1. thermal ALD recipe for CoSi2 on CoSi2(110) (Co/Si termination, pulse 1: CpCo(CO)2, pulse 2: Si2Cl6, pulse 3: H2), doses: 10 Pa for 2 s then 100 Pa for 10 s then 100 Pa for 10 s, with 5 s purges: a mean-field microkinetic model on r2SCAN+rVV10//rev-vdW-DF2 (worse than guessing on published processes) (remark: this model missed its lab check; the precursor already loosens a ligand as it lands; the model has no sink for the precursor's carbon, so any that stays limits growth; no growth of CoSi2; that may be false, as this functional puts deposition too far uphill) net GPC (Co, 100 °C) 0.00 atoms/nm², net GPC (Si, 100 °C) 0.00 atoms/nm², net GPC (Co, 200 °C) 0.00 atoms/nm², net GPC (Si, 200 °C) 0.00 atoms/nm²
2. thermal (plasma-free) ALD of Co on Co(0001), Co2(CO)8 + N2O chemistry, doses: 10 Pa for 2 s then 100 Pa for 10 s, with 5 s purges: a mean-field microkinetic model on r2SCAN+rVV10//rev-vdW-DF2 (worse than guessing on published processes) (remark: this model missed its lab check; the model has no sink for the precursor's carbon, so any that stays limits growth; unlimited, CVD-like growth from an endless supply of gas, with solid C favoured) net GPC (Co, 200 °C) 39000 atoms/nm², net GPC (Co, 300 °C) 170000 atoms/nm², net GPC (Co, 400 °C) 160000 atoms/nm²